| crystal | symmetry | system | method | remark | result |
|---|---|---|---|---|---|
| HfSiO4 | I41/amd | Ti on Hf's site next to interstitial H, charge +1, atom: O with 1 H at 0.99 Å, 1 Si at 1.71 Å, 1 Ti at 2.30 Å and 1 Hf at 2.46 Å, 1.0 Å from the defect | PBEsol ΔSCF on r2SCAN geometries | such values missed their lab check | core-level O 1s binding-energy shift (relative to the perfect crystal) 2.41 eV |
| model 4 of SiO₂ on polar 4H-SiC surfaces | - | added O atom (bonded to 3 Si at 1.78 to 1.85 Å; 1.5 Å into the 4H-SiC from the interface at the Si face (0001) of 4H-SiC) at a regular C-C bond with added O (charge +2; 0.9 Å into the 4H-SiC from the interface at the Si face (0001) of 4H-SiC) in a stack | PBEsol ΔSCF on HSE06 geometries | atoms' shifts narrowly missed their lab check; one small model of the interface; atoms move off their sites; the passivant doesn't stay bonded at the defect; a bond of the stack has broken; the named bond stays whole, and another breaks; includes this model's interface dipole | core-level O 1s binding-energy shift (relative to the mean line inside the amorphous SiO2 without the defect) 1.39 eV; initial-state part of the O 1s shift (relative to the mean line inside the amorphous SiO2 without the defect) 2.73 eV; final-state (screening) part of the O 1s shift (relative to the mean line inside the amorphous SiO2 without the defect) -1.34 eV |
| (001) silicon with HfO₂ over an interlayer of SiO₂ | - | O atom (bonded to 3 Hf at 2.04 to 2.16 Å; 2.2 Å from the defect's centre; 4.5 Å into the amorphous HfO2 from the SiO2/HfO2 interface nearest the channel's lower face) at an O vacancy (charge 0; 4.5 Å into the amorphous HfO2 from the SiO2/HfO2 interface nearest the channel's upper face) in a stack | r2SCAN ΔSCF on HSE06 geometries | atoms' shifts narrowly missed their lab check; one small model of the interface; a final state kept from drawing electrons into an empty level; includes this model's interface dipole | core-level O 1s binding-energy shift (relative to the mean line inside the amorphous SiO2 on the channel's upper face without the defect) -1.95 eV |
| SiO₂/Si(110) | - | added O atom (bonded to 1 H at 0.96 Å and 1 Si at 1.63 Å with an angle of 113°; 1.9 Å into the amorphous SiO2 from the interface) at a Si dangling bond (backed by two O and one Si) with added OH (charge 0; 1.6 Å into the amorphous SiO2 from the interface) in a stack | HSE06 ΔSCF | atoms' shifts narrowly missed their lab check; one small model of the interface | core-level O 1s binding-energy shift (relative to the mean line inside the amorphous SiO2 without the defect) -0.57 eV |
| cubic Y₂O₃ | Ia3̄ | germanium-germanium pair (Ge_Y–Ge_Y), charge +2, on the Y site with 6 O at 2.25 to 2.33 Å, atom: O with 1 Ge at 1.79 Å and 2 Y at 2.40 to 2.42 Å, 1.8 Å from the defect | r2SCAN ΔSCF | such values missed their lab check | core-level O 1s binding-energy shift (relative to the perfect crystal) 1.13 eV; initial-state part of the O 1s shift (relative to the perfect crystal) 1.11 eV; final-state (screening) part of the O 1s shift (relative to the perfect crystal) 0.02 eV |
| zircon (ZrSiO₄) | - | phosphorus-fluorine pair (P_Si–F_O), charge 0, atom: O with 1 P at 1.57 Å and 2 Zr at 2.24 to 2.27 Å, 1.6 Å from the defect | PBEsol ΔSCF on r2SCAN geometries | such values missed their lab check | core-level O 1s binding-energy shift (relative to the perfect crystal) 0.57 eV |
| amorphous InZnO_x (In/Zn = 2/1) | - | O atom (neighbours In at 2.09 Å (which has 6 O), In at 2.14 Å (5 O), In at 2.22 Å (5 O); 2.62 Å from the defect) at interstitial H (charge -1; as H on metal; nearest metals Zn at 1.7 Å, In at 2.0 Å, Zn at 2.5 Å, In at 3.1 Å and In at 3.3 Å) | r2SCAN ΔSCF | not checked against measurements; a learned potential made the glass; usually not the lowest form at this charge; includes a lasting rearrangement of the glass; without the cell's charged background, about 0.2 eV higher per unit of positive charge | core-level O 1s binding-energy shift (relative to its element's mean in the defect-free film) -0.71 eV |
| HfZrO₄ | Pc | nitrogen-lanthanum pair (N_O–La_Zr), polar orthorhombic phase, Hf and Zr in alternate (001) planes, charge 0, on the O site with 2 Zr at 2.04 to 2.16 Å and 1 Hf at 2.13 Å, atom: O with 2 Hf at 2.10 to 2.20 Å, 1 Zr at 2.18 Å and 1 La at 2.49 Å, 2.5 Å from the defect | PBEsol ΔSCF on r2SCAN geometries | such values missed their lab check | core-level O 1s binding-energy shift (relative to the same site in the perfect crystal) -0.37 eV; core-level O 1s binding-energy shift (relative to the mean over O's sites in the perfect crystal) -0.15 eV |
| a-In–Ga–Zn–O with cation ratio In:Ga:Zn = 1:4:1 | - | O atom (neighbours Ga at 1.86 Å (which has 4 O), Ga at 1.91 Å (5 O), In at 2.17 Å (5 O)), defect-free, quenched sample 3 | HSE06 ΔSCF on r2SCAN geometries | not checked against measurements; a learned potential made the glass | core-level O 1s binding-energy shift (relative to its element's mean in the defect-free film) -0.37 eV |
| amorphous SiO2 on amorphous InGaZnO4 | - | O atom (bonded to 1 H at 0.97 Å and 2 In at 2.09 to 2.13 Å; bonded to the added H; 0.9 Å into the amorphous InGaZnO4 from the interface) at a Ga vacancy with added 2 H (charge +1; 2.1 Å into the amorphous InGaZnO4 from the interface) in a stack | r2SCAN ΔSCF on HSE06 geometries | atoms' shifts narrowly missed their lab check; one small model of the interface; includes a wider rearrangement of the stack; an unsure alignment; atoms move off their sites | core-level O 1s binding-energy shift (relative to the same atom without the defect) 1.66 eV |
| all-amorphous HfO₂-on-In₃GaZn₂O₈ stack | - | O atom (bonded to 1 H at 0.99 Å, 1 Zn at 2.17 Å, 1 In at 2.18 Å and 1 Hf at 2.28 Å; bonded to the added H; 0.5 Å into the amorphous In3GaZn2O8 from the interface) at an O vacancy with added 2 H (charge +2; 0.4 Å into the amorphous In3GaZn2O8 from the interface) in a stack | PBEsol ΔSCF on HSE06 geometries | atoms' shifts narrowly missed their lab check; one small model of the interface | core-level O 1s binding-energy shift (relative to the same atom without the defect) 2.09 eV; initial-state part of the O 1s shift (relative to the same atom without the defect) 1.50 eV; final-state (screening) part of the O 1s shift (relative to the same atom without the defect) 0.59 eV |
| Al2O3 on Si(001) | - | O atom (bonded to 2 Al at 1.72 to 1.76 Å with an angle of 139°; 3.2 Å from the defect's centre; 1.9 Å into the amorphous Al2O3 from the interface) at a Si dangling bond (backed by three Si) with P in place of the Si (charge 0; 0.7 Å into the Si from the interface) in a stack | HSE06 ΔSCF | atoms' shifts narrowly missed their lab check; one small model of the interface | core-level O 1s binding-energy shift (relative to the mean line inside the amorphous Al2O3 without the defect) -2.23 eV |
| orthorhombic Hf₀.₅Zr₀.₅O₂(100)/amorphous SiO₂ stack | - | O atom (bonded to 2 Si at 1.62 to 1.63 Å with an angle of 143°; 5.2 Å from the defect's centre; 4.5 Å into the amorphous SiO2 from the other interface) at an O vacancy (charge 0; 4.6 Å into the amorphous SiO2 from the interface) in a stack | PBEsol ΔSCF on HSE06 geometries | atoms' shifts narrowly missed their lab check; one small model of the interface; the alloy is an ordered stand-in; includes this model's interface dipole | core-level O 1s binding-energy shift (relative to the mean line inside the orthorhombic Hf0.5Zr0.5O2 without the defect) 1.68 eV; initial-state part of the O 1s shift (relative to the mean line inside the orthorhombic Hf0.5Zr0.5O2 without the defect) 0.08 eV; final-state (screening) part of the O 1s shift (relative to the mean line inside the orthorhombic Hf0.5Zr0.5O2 without the defect) 1.60 eV |
| amorphous GaZnO_x (Ga/Zn = 2/1) | - | O atom (neighbours Ga at 1.81 Å (which has 4 O), Ga at 1.91 Å (5 O), Zn at 1.99 Å (4 O)), defect-free, quenched sample 4 | HSE06 ΔSCF on r2SCAN geometries | not checked against measurements; a learned potential made the glass | core-level O 1s binding-energy shift (relative to its element's mean in the defect-free film) -0.22 eV |
| all-amorphous Al₂O₃-on-InGaZn₄O₇ stack | - | O atom (bonded to 3 Al at 1.76 to 1.83 Å; 3.4 Å from the defect's centre; 4.1 Å into the amorphous Al2O3 from the interface) at an O vacancy with 2 N in place of 2 O beside it (charge 0; 0.7 Å into the amorphous Al2O3 from the interface) in a stack | PBEsol ΔSCF on HSE06 geometries | atoms' shifts narrowly missed their lab check; one small model of the interface; includes a wider rearrangement of the stack; atoms move off their sites | core-level O 1s binding-energy shift (relative to the mean line inside the amorphous Al2O3 without the defect) -0.37 eV; initial-state part of the O 1s shift (relative to the mean line inside the amorphous Al2O3 without the defect) -0.48 eV; final-state (screening) part of the O 1s shift (relative to the mean line inside the amorphous Al2O3 without the defect) 0.11 eV |
| a-In–Ga–Zn–O with cation ratio In:Ga:Zn = 1:2:1 | - | O atom (neighbours Ga at 1.79 Å (which has 4 O), In at 2.03 Å (4 O), Zn at 2.12 Å (4 O); 2.84 Å from the defect) at interstitial H (charge -1; as H on metal; nearest metals Ga at 1.7 Å, In at 2.1 Å, Zn at 3.5 Å, Ga at 3.6 Å and Ga at 3.8 Å) | LAK ΔSCF on r2SCAN geometries | not checked against measurements; a learned potential made the glass; usually not the lowest form at this charge; includes a lasting rearrangement of the glass; without the cell's charged background, about 0.2 eV higher per unit of positive charge | core-level O 1s binding-energy shift (relative to its element's mean in the defect-free film) -0.44 eV |
| amorphous InZnO_x (In/Zn = 1/3) | - | O atom (neighbours Zn at 2.00 Å (which has 4 O), Zn at 2.00 Å (4 O), Zn at 2.09 Å (4 O), In at 2.16 Å (5 O); 3.21 Å from the defect) at an O vacancy (charge 0; the missing O was bonded to 2 In and 2 Zn; nearest metals In at 1.5 Å, In at 2.0 Å, Zn at 2.5 Å, Zn at 2.9 Å and Zn at 3.0 Å) | r2SCAN ΔSCF | not checked against measurements; a learned potential made the glass; includes a lasting rearrangement of the glass | core-level O 1s binding-energy shift (relative to its element's mean in the defect-free film) 0.80 eV |
| adsorbate-free Ni(111) | - | O atom (in ClMoO2; bonded to Mo, and to Ni of the surface; one of 2 alike) of the adsorbed product of the step MoO2Cl2 → MoO2Cl* + Cl*, coverage 1.20 per nm² | PBEsol ΔSCF on r2SCAN+rVV10 geometries | not checked against measurements; the product may have lower forms | core-level O 1s binding-energy shift (relative to O bonded to Mo in gaseous MoO2Cl2, after adding the adsorbate-free surface's work function) -2.94 eV |
| a-In–Ga–Zn–O with cation ratio In:Ga:Zn = 2:1:3 | - | O atom (neighbours Ga at 1.87 Å (which has 4 O), Zn at 2.03 Å (4 O), In at 2.06 Å (3 O), Zn at 2.17 Å (4 O); 3.27 Å from the defect) at an O vacancy (charge +2; the missing O was bonded to 2 In and 2 Zn; nearest metals In at 2.4 Å, In at 2.4 Å, Zn at 2.6 Å, Zn at 3.4 Å and Zn at 3.5 Å) | HSE06 ΔSCF on r2SCAN geometries | not checked against measurements; a learned potential made the glass; without the cell's charged background, about 0.2 eV higher per unit of positive charge | core-level O 1s binding-energy shift (relative to its element's mean in the defect-free film) 1.26 eV |
| a-In–Ga–Zn–O with cation ratio In:Ga:Zn = 1:1:4 | - | O atom (of a hydroxyl; neighbours Zn at 1.98 Å (which has 3 O), Zn at 2.01 Å (4 O), Zn at 2.15 Å (5 O); H at 1.002 Å; 1.0 Å from the defect) at interstitial H (charge -1; as a hydroxyl; nearest metals Zn at 2.3 Å, Zn at 2.7 Å, Zn at 2.7 Å, Ga at 2.8 Å and In at 2.8 Å) | r2SCAN ΔSCF | a learned potential made the glass; metals trap two of the electrons, and in HSE06 such forms are almost never as stable as charge +1; includes a lasting rearrangement of the glass; without the cell's charged background, about 0.2 eV higher per unit of positive charge | core-level O 1s binding-energy shift (relative to its element's mean in the defect-free film) 0.87 eV |
| amorphous SiO₂ terminated with 2.1 OSiMe3 and 2.1 OH per nm² | - | O atom (in O2; bonded to O, and to Si of the surface) of reacted O2 (turned into CH3O2 (with CH3 from the slab, on Si)), coverage 0.69 per nm² | r2SCAN ΔSCF on r2SCAN+rVV10 geometries | not checked against measurements; one small patch, and a learned potential made the glass; the surface is metastable, as it has a lower form; other products may be lower | core-level O 1s binding-energy shift (relative to O bonded to 2 H in gaseous H2O) -2.26 eV; initial-state part of the O 1s shift (relative to O bonded to 2 H in gaseous H2O) 0.64 eV; final-state (screening) part of the O 1s shift (relative to O bonded to 2 H in gaseous H2O) -2.90 eV |
| bare, unpassivated (100) MgO | - | O atom (bonded to C, and to Mg of the surface; one of 2 alike) of intact adsorbed CoCp(CO)2, coverage 0.71 per nm² | PBEsol ΔSCF on r2SCAN+rVV10 geometries | not checked against measurements; less sure, as electrons probably drifted into a level that the hole pulls down | core-level O 1s binding-energy shift (relative to O bonded to C in gaseous CoCp(CO)2) -0.40 eV |
| all-amorphous Al₂O₃-on-In₃GaZn₂O₈ stack | - | O atom (bonded to 1 H at 1.01 Å, 1 Zn at 2.02 Å and 2 In at 2.12 to 2.41 Å; bonded to the added H; 6.6 Å into the amorphous In3GaZn2O8 from the other interface) at Sn on In's site with added H (charge +2; 7.1 Å into the amorphous In3GaZn2O8 from the interface) in a stack | r2SCAN ΔSCF on HSE06 geometries | atoms' shifts narrowly missed their lab check; one small model of the interface | core-level O 1s binding-energy shift (relative to the mean line inside the amorphous In3GaZn2O8 without the defect) 1.94 eV |
| bixbyite In2O3 | Ia-3 | Ga on In's site next to W on In's site, charge +3, on the In site with 6 O at 2.13 to 2.23 Å, atom: O with 1 Ga at 2.05 Å, 1 W at 2.10 Å, 2 In at 2.30 to 2.35 Å and 1 O at 2.56 Å, 2.1 Å from the defect | r2SCAN ΔSCF | such values missed their lab check | core-level O 1s binding-energy shift (relative to the perfect crystal) 1.41 eV; initial-state part of the O 1s shift (relative to the perfect crystal) 1.49 eV; final-state (screening) part of the O 1s shift (relative to the perfect crystal) -0.08 eV |